DFT results

r²SCAN predicts that Cd7Al3 (C2/m) has an average Cd-site bond length (12 nearest neighbors) of 3.076 Å.
r²SCAN gives AuCd<sub>5</sub> (P2<sub>1</sub>/m, #11) an average Cd-site bond length (12 nearest neighbors) of 3.119 Å.